DFT results

According to DFT (r2SCAN), YScAl2N4 [R3m, #160] ((10-10) biaxial strain, ε = -2.4%) has a lattice constant a of 3.132 Å, a cell parameter along the c axis of 29.71 Å, a density ρ of 4.920 g/cm3, an average nearest-neighbour interatomic distance of 2.123 Å, a distance from aluminum to the closest atom in its first coordination shell of 2.056 Å and a longest Al bond length in the first coordination shell of 2.194 Å.

According to OFR2, BaAuSn [P6_3/mmc, #194] has a ΔH_f of -0.7 eV per atom.

According to PET-OMat-S (machine-learned potential), SrRuO3 [I4/mcm] (+1% biaxial strain in the (110) plane, other dimensions held) has a min. optical phonon freq. at Γ (imag. as negative) of -83.79 cm-1.

At the DFT (PBEsol) level, Na2Pb2Se3 [C2/m] shows a ΔH_f of -0.7 eV per atom.